We ran EAM (force field) on MoW3Pt6Au6 (I4mm, #107) (remark: doubtful: the cell and its end members may not have kept one structure) and found that its energy of mixing from Mo2Pt3Au3 and W2Pt3Au3 in the P4mm structure is 6.743 meV/atom.
We ran revPBE on MoWPt3Au3 (I4mm) (remark: doubtful: it includes the strain energy of another functional's geometry) and found that its energy of mixing from Mo2Pt3Au3 and W2Pt3Au3 in the P4mm structure is -3.222 meV/atom.